DFT results

Task: estimate the MEAM (force field) result for the Mn-Fe-Co compound Mn$_3$Fe$_3$Co$_2$ in P-4m2.
Answer: incompressibility 170 GPa

Q: What does PET-OMat-S (machine-learned potential) give for BiSbSeTe$_2$ in Cm?
A: The incompressibility is 8 GPa.

Task: estimate the GGA-PBE result for Si2TeS3 in C2.
Answer: incompressibility 22 GPa

Task: estimate the Tersoff (force field) result for diamond-cubic Ge in Fd-3m.
Answer: incompressibility 76 GPa
Measurements on Ge (Fd-3m) find a bulk modulus of 77 GPa (diamond structure, single crystal).

Task: estimate the PBE+D3(BJ) result for the lithium copper mercury iodide LiCuHgI$_4$ in P222.
Answer: incompressibility 20 GPa

Task: estimate the SevenNet-0 (machine-learned potential) result for the copper iridium oxide CuIrO$_3$ in R-3c.
Answer: incompressibility 220 GPa

Task: estimate the SevenNet-0 (machine-learned potential) result for ordered Sc$_{0.5}$In$_{0.5}$N in Pmmn.
Answer: incompressibility 165 GPa

Q: What does GGA-PBEsol give for Sn$_2$SiGe$_3$ in P3m1?
A: The incompressibility is 60 GPa.